Computed values

La₄SeO₃ (Pm-3m, no. 221) by WC => formation energy per atom -2.44 eV per atom
Al₃AsSb₂ (P-4m2, no. 115) by DFT-r2SCAN => formation energy per atom -0.36 eV per atom
W3TiC2Si2 (P3m1) by DFT-r2SCAN => formation energy per atom -0.21 eV per atom
CsKLiBi (R3m, no. 160) by DFT-r2SCAN => formation energy per atom -0.49 eV per atom
TiMo₂Al (F-43m, no. 216) by MS1 => formation energy per atom -0.20 eV per atom
KRb₂Cu₃P₂ (R-3m, no. 166) by DFT-PBEsol => formation energy per atom -0.27 eV per atom
W₂TaVC₄ (R-3m, no. 166) by r2SCAN+SOC => formation energy per atom -0.20 eV per atom
Sr₂YLuAg₂Se₆ (Cm, no. 8) by r2SCAN+SOC (remark: doubtful: it includes the strain energy of another functional's geometry) => formation energy per atom -1.73 eV per atom
Au₂InSn₃ (P-4m2, no. 115) by SOGGA => formation energy per atom -0.19 eV per atom
AgGa₃ (P4/mmm, no. 123) by rSCAN (remark: doubtful: it includes the strain energy of another functional's geometry) => formation energy per atom 0.11 eV per atom
W₂IrRh (I4/mmm, no. 139) by MACE-MPA-0 (machine-learned potential) => formation energy per atom -0.23 eV per atom
TlAlS₂ (I4/mcm, no. 140) by AM05 => formation energy per atom -0.80 eV per atom
FeCo2Pd (P4mm) by PET-OMat-S (machine-learned potential) => formation energy per atom 0.01 eV per atom
Sc₃NbO (Pm-3m, no. 221) by DFT-HSE06 (remark: doubtful: it includes the strain energy of another functional's geometry) => formation energy per atom -1.10 eV per atom
ZrV₅C₆ (P4/mmm, no. 123) by DFT-r2SCAN => formation energy per atom -0.54 eV per atom
TaZr₂CN₂ (I4mm, no. 107) by optB88-vdW (remark: doubtful: it includes the strain energy of another functional's geometry) => formation energy per atom -1.41 eV per atom
Ni₂CuIn (I4/mmm, no. 139) by DFT (LDA) (remark: doubtful: it includes the strain energy of another functional's geometry) => formation energy per atom -0.10 eV per atom
FeGa (Cmcm) by BEEF-vdW (remark: not the ground state) => formation energy per atom 0.02 eV per atom
TiRh₇ (Fm-3m, no. 225) by vdW-DF3-opt1 => formation energy per atom -0.35 eV per atom
YSc₃Pd₄ (P4/mmm, no. 123) by DFT-PBEsol => formation energy per atom -0.87 eV per atom
Ta₂W₇ (P-3m1, no. 164) by DFT-r2SCAN => formation energy per atom -0.08 eV per atom
ordered In₀.₂Ga₀.₂Al₀.₆Sb (Imm2, no. 44) by rVV10 (remark: doubtful: it includes the strain energy of another functional's geometry) => formation energy per atom -0.12 eV per atom
Hf₃TaPt₈ (Immm, no. 71) by MACE-MPA-0 (machine-learned potential) => formation energy per atom -0.99 eV per atom
ordered ZnS₀.₅Te₀.₅ (I-42d, no. 122) by DFT-PBEsol => formation energy per atom -0.58 eV per atom